Calculated properties

Formula & System & Functional & Result \\
\hline
BH$_3$ on an otherwise clean Co(0001) surface & coverage 1.19 per nm², intact & rev-vdW-DF2 & d$_{min}$(B_ads-Co_surf) 2.04 angstrom \\
BO adsorbed on the Co/Si-terminated CoSi(100) surface & - & rev-vdW-DF2 & d$_{min}$(B–Co), adsorbate B to surface Co 1.82 angstrom; d$_{min}$(B–Si), adsorbate B to surface Si 2.17 angstrom; d$_{min}$(O–Si), adsorbate O to surface Si 1.88 angstrom; B–O bond distance in the adsorbate 1.30 angstrom \\